At the r²SCAN+rVV10 level, Cs₂UNp₂S₆ in #12 shows a sizes of spin moments (with spin-orbit coupling, U) of 1.94 μB, a sizes of spin moments (with spin-orbit coupling, Np) of 3.41 μB and a net spin moment (with spin-orbit coupling) of 9.63 μB per formula unit.